{"formula": "Na4FeI6F", "sg": "F-43m", "xc": "r2SCAN+U+rVV10", "mean atomic volume [Å³ per atom]": 39.8}
{"formula": "sodium scandium plutonium sulfide (Na2ScPuS4)", "sg": "P2/m, No. 10", "xc": "r2SCAN meta-GGA", "nearest-neighbour bond length d(Sc–S) [Å]": 2.62, "nearest-neighbour bond length d(Pu–S) [Å]": 2.77, "nearest-neighbour bond length d(Na–S) [Å]": 2.85}
{"formula": "bismuth iron oxide (BiFeO)", "sg": "P2/c, No. 13", "xc": "r2SCAN+rVV10", "Bi 6s electron count per atom (filled states)": 1.8, "normalized first moment of the occupied Bi 6s projected density of states about E_F [eV]": -10.93, "Bi 6p electron count per atom (filled states)": 3.1, "normalized first moment of the occupied Bi 6p projected density of states about E_F [eV]": -2.69, "Fe 3d electron count per atom (filled states)": 6.2, "normalized first moment of the occupied Fe 3d projected density of states about E_F [eV]": -3.98}
{"formula": "SrAg3In intermetallic", "sg": "Cm, No. 8", "xc": "r2SCAN meta-GGA", "stiffness matrix element C46 [GPa]": -2.6}
{"formula": "Y2Pt9Al intermetallic", "sg": "Cmmm, No. 65", "xc": "r2SCAN meta-GGA", "average volume of yttrium atoms by Bader partitioning [Å3]": 14.9, "average volume of platinum atoms by Bader partitioning [Å3]": 19.8, "average volume of aluminum atoms by Bader partitioning [Å3]": 5.8}
{"formula": "Ca3P3N7", "sg": "P2/c, No. 13", "xc": "r2SCAN meta-GGA", "stiffness matrix element C46 [GPa]": -16.4}
{"formula": "Ho5Rh3 intermetallic", "sg": "P6_3/mcm, No. 193", "xc": "r2SCAN meta-GGA", "Im ε_inter at ħω = 3 eV": 16, "Im ε_inter at ħω = 5 eV": 6.1}
{"formula": "LaMo2Ge2C", "sg": "P4/mmm, No. 123", "xc": "r2SCAN meta-GGA", "normalized first moment of the occupied Ge 4s projected density of states about E_F [eV]": -9.33, "Ge 4p electron count per atom (filled states)": 2.7, "normalized first moment of the occupied Ge 4p projected density of states about E_F [eV]": -3.34, "C 2p electron count per atom (filled states)": 3.1, "normalized first moment of the occupied C 2p projected density of states about E_F [eV]": -4.10}